Computed values

When Sr5As3 (space group P63/mcm) is calculated with r²SCAN+rVV10, the density is 4.39 g/cm^3, the decomposition energy (negative if stable) is -22 meV/atom, the cohesive energy per atom is 3.66 eV per atom and the density of states at the Fermi level is 0.04 per eV per atom.
We ran r²SCAN+rVV10 on Na2SnO2 (space group Pbcn) and found that its density is 4.07 g/cm^3, its decomposition energy (negative if stable) is 20 meV/atom and its cohesive energy per atom is 3.91 eV per atom.
When WI5Br (space group C2/m, monoclinic) is calculated with rev-vdW-DF2, the density is 6.10 g/cm^3, the decomposition energy (negative if stable) is 5 meV/atom and the density of states at the Fermi level is 0.11 per eV per atom.
When TaWO5(ClO2) (space group P-1) is calculated with DFT-r2SCAN, the density is 5.91 g/cm^3, the decomposition energy (negative if stable) is 112 meV/atom and the cohesive energy per atom is 5.62 eV per atom.
We ran DFT-PBEsol on LiBiW2O8 (space group C2, monoclinic) and found that its density is 7.72 g/cm^3.
We ran r²SCAN+D4 on Li6NBr3 (space group Fm-3m) and found that its density is 2.76 g/cm^3 and its decomposition energy (negative if stable) is 59 meV/atom.
When BaCd3Te4 (space group P3121) is calculated with r²SCAN+rVV10, the density is 5.60 g/cm^3 and the cohesive energy per atom is 2.88 eV per atom.
We ran DFT-r2SCAN on BaAl2Si2O8 (space group R-3) and found that its density is 3.98 g/cm^3, its decomposition energy (negative if stable) is 59 meV/atom and its cohesive energy per atom is 6.39 eV per atom. Measurements on BaAl2Si2O8 (celsian, C2/c) find a density of 3.31 g/cm³ (natural mineral, 95 mol% celsian).